EtOH adsorbed on bare amorphous HfO2, coverage 0.84 per nm², reacted: split into C2H5O (on Hf) and H (on O), 1 O-H bond opened; HSE06-D3//r²SCAN+rVV10 (remark: not checked against measurements; one small patch, and a learned potential made the glass; other products may be lower); reactive adsorption energy from the gas (negative if exothermic) -2.11 eV
Si₂H₆ on fluorinated β-Ga₂O₃(010) (2.9 terminal F and 8.7 bridging F per nm²), coverage 0.73 per nm², reacted: split into SiH2F (with F from the surface, on O) and SiH4 (unbound), 1 Si-H and 1 Si-Si bonds opened and 1 Si-H bond formed; r²SCAN+rVV10 (remark: not checked against measurements; the surface is metastable, as it has a lower form; other products may be lower); reactive adsorption energy from the gas (negative if exothermic) -1.11 eV
trisilylamine adsorbed on fluorinated bixbyite In2O3(111), with 3.4 bridging F per nm², coverage 0.56 per nm², reacted: split into Si3NH8 (on O) and H (on O), 1 Si-H bond opened; RPBE-D3//r²SCAN+rVV10 (remark: not checked against measurements; electrons probably enter the slab's conduction band, so it's sensitive to the cell and method; other products may be lower); reactive adsorption energy from the gas (negative if exothermic) -2.20 eV
Hf(NMe2)4 adsorbed on fluorinated anatase TiO2(101), with 5.2 terminal F and 5.2 bridging F per nm², coverage 0.86 per nm², reacted: its Hf on 2 F, rearranged, and in the adsorbate 1 N-N bond formed; RPBE-D3//r²SCAN+rVV10 (remark: not checked against measurements; electrons probably enter the slab's conduction band, so it's sensitive to the cell and method; other products may be lower); reactive adsorption energy from the gas (negative if exothermic) -2.20 eV
EtSH adsorbed on bare diamond(100), with symmetric dimers (2×1), coverage 0.99 per nm², reacted: split into C2H5S (on C) and H (on C), 1 S-H bond opened; r²SCAN+rVV10 (remark: this method missed its lab check; other products may be lower); reactive adsorption energy from the gas (negative if exothermic) -3.78 eV
Cl₂ on clean Cu(100), coverage 0.99 per nm², reacted: split into 2 × Cl (on Cu), 1 Cl-Cl bond opened; vdW-DF2 (remark: the same calculation in r2SCAN+rVV10 missed its lab check); reactive adsorption energy from the gas (negative if exothermic) -3.78 eV
SiHMe3 adsorbed on bare Pd(111), coverage 0.95 per nm², reacted: split into SiC3H9 (on Pd) and H (on Pd), 1 Si-H bond opened; vdW-DF2 (remark: the same calculation in r2SCAN+rVV10 missed its lab check; other products may be lower); reactive adsorption energy from the gas (negative if exothermic) -1.14 eV
RuO₄ on clean Al(111), coverage 0.91 per nm², reacted: split into RuO3 (on Al) and O (on Al), 1 Ru-O bond opened; r²SCAN+rVV10 (remark: this method missed its lab check; other products may be lower); reactive adsorption energy from the gas (negative if exothermic) -8.47 eV
SiHCl₃ adsorbate on a bare β-Si₃N₄(0001) slab, coverage 0.67 per nm², reacted: split into SiHCl2 (on N and Si) and Cl (on Si), 1 Si-Cl bond opened; RPBE-D3//r²SCAN+rVV10 (remark: not checked against measurements; the surface is metastable, as it has a lower form; other products may be lower); reactive adsorption energy from the gas (negative if exothermic) -3.45 eV
OH adsorbed on a free monolayer of MoSe2, coverage 0.66 per nm², reacted: split into O (on Mo) and SeH (with Se from the surface, unbound), 1 O-H bond opened; HSE06-D3//r²SCAN+rVV10 (remark: not checked against measurements; other products may be lower); reactive adsorption energy from the gas (negative if exothermic) -0.11 eV
HBr on clean Re(0001), coverage 0.95 per nm², reacted: split into Br (on Re) and H (on Re), 1 Br-H bond opened; RPBE (remark: the same calculation in r2SCAN+rVV10 missed its lab check; other products may be lower); reactive adsorption energy from the gas (negative if exothermic) -2.07 eV
hexafluoroacetylacetone (enol) adsorbed on Si(110), with one H on each top Si atom, coverage 0.80 per nm², reacted: C5H3O2F6 (with H from the surface, on Si); HSE06-D3//r²SCAN+rVV10 (remark: not checked against measurements; other products may be lower); reactive adsorption energy from the gas (negative if exothermic) -1.55 eV